First-principles data

compound  symmetry  case  theory  remark  result  experiment
hexagonal Co (cobalt)  P6/mmm  (0001) surface, 5.6 Å thick layer  MEAM (force field)  -  surface formation energy 1.89 J/m^2  Co (phase not stated): mean surface energy = 1.95 J/m² (at melting point)
C40 chromium disilicide  -  substitutional Mo on the Si site, sublattice concentration 1/18  r2SCAN+rVV10  doubtful: it includes the strain energy of another functional's geometry  substitution energy E_sub 2.89 eV  -
orthorhombic ScFe5Ga7  Imm2  -  DFT-r2SCAN  -  unit-cell parameter a 5.024 Å; length of lattice vector b 8.568 Å; c lattice constant 8.572 Å  -
triclinic GaAl6P3As4  P-1  -  WC  -  DOS within ~0.4 eV of EF 0.364 states/eV per atom  -